First-principles data

* monoclinic Ge4SSe2Te [Pm], under uniaxial strain of -1.5% in the [100] direction: r2SCAN+rVV10 lattice constant a 4.501 Å, unit-cell edge length b 3.868 Å, lattice parameter c 11.09 Å, mass density 5.232 g/cm³, nearest-neighbor distance averaged over all atoms 2.524 Å, shortest Se–X distance (X in the first shell) 2.547 Å
* monoclinic W2Mo2S3Te5 [Pm], under uniaxial strain of -1.5% in the [100] direction: r2SCAN+D3(BJ) lattice constant a 5.747 Å, unit-cell edge length b 3.400 Å, lattice parameter c 14.02 Å, mass density 7.849 g/cm³, nearest-neighbor distance averaged over all atoms 2.524 Å, shortest W–X distance (X in the first shell) 2.381 Å